Formula  Space group  System  Method  Remark  Result
FeMnPt  Fmm2  [001] axis strained uniaxially by -1.5%  GGA-PBE  doubtful: the cell may not be fully relaxed  cell length a 3.815 Å; unit cell dimension b 3.843 Å; ρ_calc 13.05 g/cc; ⟨dNN⟩ 2.548 Å; d_min(Fe–first shell) 2.495 Å; d_max from Fe to its first coordination shell 2.707 Å
ordered Ta₀.₅Nb₀.₅N  P2/m  -  LDA  -  cell length a 5.349 Å; unit cell dimension b 3.082 Å; cell parameter along the c axis 7.542 Å; ρ_calc 12.09 g/cc; ⟨dNN⟩ 2.153 Å; lattice angle β of the conventional cell 90.03 deg